Calculations on Ta on Al's site in a stack of amorphous Al2O3 between TaN(001) electrodes with 4.8 more O per nm² (2.4 Å from the electrode's outer plane at interface 1, at a site bonded to 4 O, 8.0×10¹³ per cm²) with LAK (remark: one site in one model) yield a Bader electrons gained by the electrode from the defect of 0.97 and a Q_Bader(Ta) of 3.00 e.